When the band of the umbrella of GeH3 bonded to Ge (one mode per cell) at the reacting site after the step GeH4(g) → GeH3* + H* (at two bonded surface atoms (bare Ge and bare Ge)) on otherwise H-covered Ge(110) (1.4 nm² cell) is calculated with r2SCAN+rVV10 (remark: not checked against measurements; this method's intensities are noisy on Si and Ge, and weak ones by twofold or more; the product may have lower forms), the infrared intensity (per cell, field normal to the surface) is 89 km/mol.
When a vacancy of Zn in wurtzite ZnO (P63mc) (charge 0, spin 1, about Cs symmetry, nucleus: O with 4 Zn at 1.96 to 1.98 Å, 3.02 Å from the atom with the most spin, mean of 2 alike) is calculated with HSE06, the net p spin on the atom (in its PAW sphere) is 0.026 electrons.
We ran rev-vdW-DF2 on an adlayer of atomic I on Si-terminated MnP-type RhSi(011) (axes b < a < c) (lateral cell area: 1.58 nm²) (remark: lies above a mixture of thinner and denser layers in rev-vdW-DF2) and found that its work function (8.2 per nm²) is 5.02 eV, its mean Bader charge per adsorbate (8.2 per nm²) is -0.22 e, its work function (8.8 per nm²) is 5.01 eV and its mean Bader charge per adsorbate (8.8 per nm²) is -0.19 e.
When a Hf atom (in Cl2HHfO; bonded to O and 2 Cl, and to 3 O of the surface) of the adsorbed product of the step O-HfCl3* + H2O → O-HfCl2(OH)* + HCl (earlier: HfCl4 binds at O-H and loses Cl as HCl) on ZrO2(-111) (monoclinic, hydroxylated, bridging OH at 4.5 nm⁻²) (adsorbate coverage of 0.75 per nm²) is calculated with r2SCAN ΔSCF on r2SCAN+rVV10 geometries (remark: its lab check passed, but had no case like this; its calibration, in a metal, may not carry over; the product may have lower forms; less sure for a transition metal in a compound), the core-level Hf 4f7/2 binding energy (from the vacuum level of the adsorbate-free surface, calibrated to one measured line) is 21.02 eV.